Computed values

With r²SCAN, we obtain for Mg9LaRh3 (P-1) a cell length a of 5.655 Å, a unit-cell edge length b of 7.252 Å and a c of 7.386 Å. Calculations on monoclinic Sr₂ScSbO₆ with HSE06 yield a mean atomic volume of 13.0 Å3/atom. With TASK, we obtain for Cs3RbTl2Cl10 (Pmm2) an electron effective mass of 1.08 m₀. With r²SCAN, we obtain for the (101̄0) face of MgAu₂AgAl₂ (P3̄m1) (7.8 Å thick layer) a mean nearest-neighbour distance of 2.611 Å, a film thickness (nucleus to nucleus) of 6.054 Å and a shortest interatomic distance d_min of 2.570 Å. With optPBE-vdW, we obtain for a sheet of Sn2PtSe6 (C2/m) (2 layers) an electron affinity of 4.96 eV. With r²SCAN, we obtain for a neutral tungsten antisite on the niobium site (W_{Nb}) in NbW₃ (P4₂/mmc) (32-atom host supercell) an average outward breathing displacement of the defect's nearest neighbours of -0.011 Å and a greatest distance moved by any host atom of 0.023 Å. With r²SCAN+SOC, we obtain for molybdenum-site rhenium (Re_{Mo}) (6-fold site) in Mo₃C₂Si (P6₃/mmc) (1 in every 24 substituted) (remark: doubtful: it includes the strain energy of another functional's geometry) a substitution energy E_sub of 1.67 eV. Calculations on Hf₃ZrN (Pm3̄m) with r²SCAN yield a ν_H of 0.269, a polycrystalline longitudinal sound velocity of 4.699 km/s, a transverse wave speed c_T in a polycrystalline solid of 2.642 km/s and a Debye characteristic temperature from elastic data of 331.8 K. With HSE06, we obtain for In2Ga3P2Sb3 (Cm) a calculated largest gap near E_F of 0.591 eV and a calculated HOMO-LUMO gap of 0.591 eV. Calculations on phosphorus-site antimony (Sb_{P}) (next to 3 Al and 1 In) in InAl₃P₂As₂ (P1) (1 in every 12 substituted) with B1WC yield a calculated largest gap near E_F of 1.834 eV and a calculated HOMO-LUMO gap of 1.834 eV. With LDA, we obtain for Cs₂TaBr₄I₂ (I4/mmm) a calculated electronic band gap of 0.00 eV. Calculations on the (010) face of PtGeTe (Pca2₁) (6.3 Å thick layer) with r²SCAN yield an ionization energy of 5.26 eV.